Computed values

crystal & space group & system & functional & surface energy per unit area [J m-2] \\
\hline
CdGeN$_{2}$ (cadmium germanium nitride) & P3m1 & (11$\bar{2}$0)-oriented surface, film 6.6 angstroms in thickness & PBEsol & 0.76 \\